Formula  Symmetry  Method  Remark  Bulk modulus B0 [GPa]
MnGaSn  I4mm  MACE-MPA-0 (machine-learned potential)  not the ground state; doubtful: it relaxed to a cell whose proportions differ from the given one's by over 8%  55
NaCuS  P63/mmc  LDA  -  58
Ti3Ir  Cmcm  PET-OMAD-S (machine-learned potential)  -  157
MgTaIrZn  F-43m  PBEsol  -  178
LiCd2InTe2Se2  Fmm2  optB88-vdW  -  34
LiCuS  F-43m  PET-OMat-S (machine-learned potential)  -  75
V10CoNi  C2/m  MACE-MPA-0 (machine-learned potential)  -  194
Cs3AuI2  I4/mmm  HSE06  -  8